DFT results

NbO2I (space group Pnma, orthorhombic), atomically thin sheet, 2-layer stack / r2SCAN+D3(BJ) / conduction band minimum below the vacuum level: 4.78 eV
KLiS (space group P4/nmm, tetragonal), (100) slab, 8.5-Å-thick slab / r2SCAN+rVV10 / conduction band minimum below the vacuum level: 1.30 eV
AlSnO3 (space group P-31m, trigonal), (10-10) slab, 8.6-Å-thick slab / HSE / conduction band minimum below the vacuum level: 4.39 eV
Cd5SSeTe3 (space group R3m), (11-20) surface, 6.7 Å film / HSE / conduction band minimum below the vacuum level: 3.66 eV
KO (space group Cmce, orthorhombic), (110) slab, 7.2-Å-thick slab / SCAN+rVV10 / conduction band minimum below the vacuum level: 0.72 eV
Hg2Zn3S5 (space group Imm2, orthorhombic), (100) slab, 3.9-Å-thick slab / r2SCAN+rVV10 / conduction band minimum below the vacuum level: 3.82 eV
Sr2PtNiO6 (space group R-3, rhombohedral), (11-20) slab, 11.1-Å-thick slab / r²SCAN / conduction band minimum below the vacuum level: 5.53 eV
Cs2HfCl4Br2 (space group C2/m, monoclinic), (100) slab, 19.1-Å-thick slab / GGA-PBEsol / conduction band minimum below the vacuum level: 2.42 eV